Simulation summary

formula & symmetry & system & method & result \\
\hline
AlVC2 & #156 & +2% biaxial strain in the (0001) plane & DFT-PBE & lattice constant a 3.447 Å; lattice constant c 9.041 Å; density 3.640 g/cm³; mean distance to the nearest neighbour 1.964 Å; shortest distance from Al to its first shell of neighbours 1.996 Å; longest distance from Al to its first shell of neighbours 2.168 Å \\
Ta5Al2C3 & #166 & +1% biaxial strain in the (0001) plane & DFT-PBE & lattice constant a 3.131 Å; lattice constant c 49.49 Å; density 11.80 g/cm³; mean distance to the nearest neighbour 2.333 Å; shortest distance from Ta to its first shell of neighbours 2.190 Å; longest distance from Ta to its first shell of neighbours 2.233 Å \\